Calculated properties

NiCuAl (I4mm), (100) surface, 5.8 Å film
functional: GGA-PBE
remark: doubtful
electronic DOS in a window of about ±0.2 eV centered on the Fermi energy: 0.495 states/eV per atom

AuZr2 (No. 139), (001)-oriented surface, 11.4 Å film
functional: GGA-PBE
electronic DOS in a window of about ±0.2 eV centered on the Fermi energy: 1.247 states/eV per atom

RhCo (P-6m2), (11-20) surface, 5.2 Å film
functional: GGA-PBEsol
remark: doubtful
electronic DOS in a window of about ±0.2 eV centered on the Fermi energy: 1.487 states/eV per atom

HfTa2Ge6 (C222), (001) surface, 6.8 Å film
functional: GGA-PBEsol
electronic DOS in a window of about ±0.2 eV centered on the Fermi energy: 0.879 states/eV per atom